Simulation summary

* Ga7AlAs8 (space group F-43m), W on Al's site, an ordered alloy: r²SCAN Bader charge of the W atom in charge state +1 0.99 e, Bader charge of the W atom in charge state -1 0.76 e
* W(110) with a single adatom, added W atom (originally bonded to 4 W) carrying 2 CO, A = 1.77 nm² per surface cell: r2SCAN+rVV10 (remark: a state may be metastable) atoms-in-molecules (AIM) Bader charge of W 0.71 e, summed ligand Bader charge -2.36 e, W atom outward displacement 0.14 Å, shortest W–surface bond length 2.52 Å, remaining back-bond count of the W atom to the surface 4